Computed values

Formula & System & Functional & Remark & Electronic energy change of the reaction, ΔE [eV] & Gibbs free energy of reaction at 200 °C and 1 bar partial pressure of each gas [eV] & Gibbs free energy of reaction at 300 °C and 1 bar partial pressure of each gas [eV] & Gibbs free energy of reaction at 400 °C and 1 bar partial pressure of each gas [eV] \\
\hline
the reaction MoOCl4(g) + 2 NH3(g) → Mo(s) + N2(g) + 4 HCl(g) + H2O(g) & - & optB88-vdW//rev-vdW-DF2 & this method missed its lab check, putting depositions too far uphill & 2.70 & 0.35 & -0.05 & -0.45 \\
reaction Rh(acac)3(g) + 3/2 Si2H6(g) → Rh(s) + 3 SiH3OC(CH3)(CHC(CH3)(O))(g) & acac: acetylacetonate & r²SCAN+rVV10//rev-vdW-DF2 & this method missed its lab check, putting depositions too far uphill & -1.33 & -1.88 & -2.00 & -2.12 \\
reaction RuCp2(g) + 9 O2(g) → Ru(s) + 8 CO2(g) + 2 CO(g) + 5 H2(g) & - & RPBE//rev-vdW-DF2 & this method missed its lab check, putting depositions too far uphill & -33.90 & -37.56 & -38.18 & -38.81 \\
reaction Ir(acac)(CO)2(g) + 3 NH3(g) → Ir(s) + 3 HCN(g) + 4 CO(g) + 13/2 H2(g) & acac: acetylacetonate & rev-vdW-DF2 & this method missed its lab check, putting depositions too far uphill & 10.90 & 2.93 & 1.63 & 0.32 \\
reaction Ti(N(CH3)2)3Cp(g) + 2 SiH2Cl2(g) → TiSi2(s) + CpH(g) + 3 CH3NCH2(g) + H2(g) + 4 HCl(g) & - & r²SCAN+rVV10//rev-vdW-DF2 & this method missed its lab check, putting depositions too far uphill & 7.86 & 3.29 & 2.45 & 1.62 \\
the reaction 3 IrCp(CO)2(g) + 5 SiH3CH3(g) → Ir3Si5(s) + 3 CpH(g) + 5/2 C2H4(g) + 6 CO(g) + 17/2 H2(g) & - & optB88-vdW//rev-vdW-DF2 & this method missed its lab check, putting depositions too far uphill & 2.75 & -5.00 & -6.43 & -7.85 \\
reaction CoCp(CO)2(g) + Si2H6(g) → CoSi2(s) + 5/2 C2H2(g) + 2 CO(g) + 3 H2(g) & - & RPBE//rev-vdW-DF2 & this method missed its lab check, putting depositions too far uphill & 4.95 & 1.01 & 0.27 & -0.46 \\
reaction Rh(acac)(CO)2(g) + 1/2 [AlCl3]2(g) + 2 H2(g) → RhAl(s) + CH3CCC(CH3)O(g) + 2 CO(g) + 3 HCl(g) + H2O(g) & acac: acetylacetonate & rev-vdW-DF2 & this method missed its lab check, putting depositions too far uphill & 4.73 & 1.88 & 1.31 & 0.75 \\